Calculated properties

The reaction [C4H9S]* + Mo(C6H6)2 → [C4H9S]Mo(C6H6)* + C6H6 at a full inhibitor layer of butanethiol (bound by BuSH → C4H9S* + ½ H2; 5.9 per nm²), less one molecule per cell, on bare Mo(110) slab (surface cell area 1.54 nm², p = 10 Pa) was studied in transition-state theory on r²SCAN+rVV10 (remark: not checked against measurements; a structure isn't fully relaxed; from a constrained structure, not a true saddle; its electronic state is in doubt; the final products' energy is unknown; with estimated vibrations), where its log10 of the net rate per site in s⁻¹ at 150 °C, ignoring competing reactions equals -56.5, its log10 of the net rate per site in s⁻¹ at 250 °C, ignoring competing reactions equals -45.9 and its log10 of the net rate per site in s⁻¹ at 350 °C, ignoring competing reactions equals -38.6.

The reaction OH* + BuSH → SBu* + H2O (BuSH = butanethiol) on hydroxylated m-ZrO$_2$($\bar{1}$11) surface (4.5 bridging OH/nm²) (surface cell area 1.33 nm², p = 10 Pa) was studied in transition-state theory on r²SCAN+rVV10 (remark: this method missed its lab check on sticking probabilities; includes a rearrangement of the surface; no saddle was found), where its log10 of the net rate per site in s⁻¹ at 150 °C, ignoring competing reactions equals 3.8, its log10 of the net rate per site in s⁻¹ at 250 °C, ignoring competing reactions equals 3.6, its log10 of the net rate per site in s⁻¹ at 350 °C, ignoring competing reactions equals 3.4 and its log10 of the net rate per site in s⁻¹ at 450 °C, ignoring competing reactions equals 3.3.

The reaction [C2H5S]* + Ru(EtCp)2 → EtCp* + [C2H5S]Ru(EtCp) (Ru(EtCp)2 = bis(ethylcyclopentadienyl)ruthenium) at a full inhibitor layer of ethanethiol (bound by EtSH → C2H5S* + ½ H2; 6.1 per nm²) on bare Cu(111) slab (surface cell area 1.48 nm², p = 10 Pa) was studied in transition-state theory on rev-vdW-DF2//r²SCAN+rVV10 (remark: not checked against measurements; a higher saddle may lie on the way; a surface atom is drawn up, over an unknown barrier; an inhibitor lifts off the surface, over an unknown barrier; from a constrained structure, not a true saddle; with estimated vibrations), where its log10 of the net rate per site in s⁻¹ at 150 °C, ignoring competing reactions equals -44.2, its log10 of the net rate per site in s⁻¹ at 250 °C, ignoring competing reactions equals -35.1 and its log10 of the net rate per site in s⁻¹ at 350 °C, ignoring competing reactions equals -29.0.

The reaction O-H* + MoCl5 → O-MoCl4* + HCl at a full inhibitor layer of 1,2,4-triazole (bound by triazole + OH* → C2H2N3* + H2O; 2.7 per nm²), less one molecule per cell, on amorphous Al$_2$O$_3$ with 7.2×10¹⁴ OH/cm² (surface cell area 1.11 nm², p = 10 Pa) was studied in transition-state theory on r²SCAN+rVV10 (remark: not checked against measurements; one patch of a glass that a learned potential made; the slab has a lower form; with estimated vibrations), where its log10 of the net rate per site in s⁻¹ at 250 °C, ignoring competing reactions equals 4.1, its log10 of the net rate per site in s⁻¹ at 400 °C, ignoring competing reactions equals 4.1 and its log10 of the net rate per site in s⁻¹ at 550 °C, ignoring competing reactions equals 4.0.

The reaction Ru(cymene)(chd) → C16H21Ru* + H* (by C-H scission; Ru(cymene)(chd) = (1,3-cyclohexadiene)(p-cymene)ruthenium) at a full inhibitor layer of acetic acid (bound by AcOH → C2H3O2* + ½ H2; 7.6 per nm²) on bare Ru(0001) slab (surface cell area 1.57 nm², p = 10 Pa) was studied in transition-state theory on optB88-vdW//r²SCAN+rVV10 (remark: not checked against measurements; from a constrained structure, not a true saddle; the final products' energy is unknown; the inhibitors move aside, over an unknown barrier; with estimated vibrations), where its log10 of the net rate per site in s⁻¹ at 150 °C, ignoring competing reactions equals -50.0, its log10 of the net rate per site in s⁻¹ at 250 °C, ignoring competing reactions equals -41.0 and its log10 of the net rate per site in s⁻¹ at 350 °C, ignoring competing reactions equals -34.8.

The reaction N-H* + MoO2Cl2 → N-MoO2Cl* + HCl at a full inhibitor layer of 2,2,6,6-tetramethyl-3,5-heptanedione (enol) (bound by Hthd + NH2* → C11H19O2* + NH3; 1.7 per nm²) on amorphous Si3N4 with 4.3 NH2 and 4.3 NH per nm² (1.16 nm² cell, gas at 10 Pa) was studied in transition-state theory on rev-vdW-DF2//r²SCAN+rVV10 (remark: not checked against measurements; from a constrained structure, not a true saddle; its edge-sharing tetrahedra may be unusually reactive; one patch of a glass that a learned potential made; the slab has a lower form; with estimated vibrations), where its log10 of the net rate per site in s⁻¹ at 250 °C, ignoring competing reactions equals -14.6, its log10 of the net rate per site in s⁻¹ at 400 °C, ignoring competing reactions equals -11.4 and its log10 of the net rate per site in s⁻¹ at 550 °C, ignoring competing reactions equals -9.3.

Within transition-state theory on ωB97M-V//r²SCAN+rVV10, the reaction O-H* + Ru(dmbd)(CO)3 → O-Ru(CO)3(dmbd·H)* (Ru(dmbd)(CO)3 = tricarbonyl(2,3-dimethylbutadiene)ruthenium) at a full inhibitor layer of bis(dimethylamino)dimethylsilane (bound by SiMe2(NMe2)2 + H* → SiC4H12N* + C2H7N; 2.1 per nm²) on amorphous SiO$_2$ with 4.1×10¹⁴ OH/cm² (surface cell area 1.45 nm², p = 10 Pa) (remark: not checked against measurements; one patch of a glass that a learned potential made; the product can fall back, so it assumes a further step that takes 1 s; the slab has a lower form; with estimated vibrations) is found to have a log10 of the net rate per site in s⁻¹ at 150 °C, ignoring competing reactions of -27.2, a log10 of the net rate per site in s⁻¹ at 250 °C, ignoring competing reactions of -22.7 and a log10 of the net rate per site in s⁻¹ at 350 °C, ignoring competing reactions of -20.1.

Within transition-state theory on HSE06-D3(BJ)//r²SCAN+rVV10, the reaction Hf(NMe2)4 → HfC8H24N4(H)* (in which the surface's O-H bond parts, with what it took from the surface in brackets; Hf(NMe2)4 = tetrakis(dimethylamido)hafnium) at a full inhibitor layer of pivalic acid (bound by tBuCOOH + OH* → C5H9O2* + H2O; 3.3 per nm²) on amorphous HfO$_2$ with 6.7×10¹⁴ OH/cm² (surface cell area 1.19 nm², p = 10 Pa) (remark: not checked against measurements; a product has no bond to the surface, and might desorb; an unconfirmed saddle; one patch of a glass that a learned potential made; the product can fall back, so it assumes a further step that takes 1 s; with estimated vibrations) is found to have a log10 of the net rate per site in s⁻¹ at 150 °C, ignoring competing reactions of -30.2, a log10 of the net rate per site in s⁻¹ at 250 °C, ignoring competing reactions of -28.4 and a log10 of the net rate per site in s⁻¹ at 350 °C, ignoring competing reactions of -27.2.